formula	case	theory	remark	ε(+1/0) − E_VBM (monoclinic HfO2) [eV]	ε(0/-1) − E_VBM (monoclinic HfO2) [eV]
near-interface V_O, monoclinic HfO2(001) on amorphous SiO2	z = 0.8 Å into m-HfO2, with z = 0 at interface 2	HSE06	one site in one model; this method missed its lab check	4.20	5.42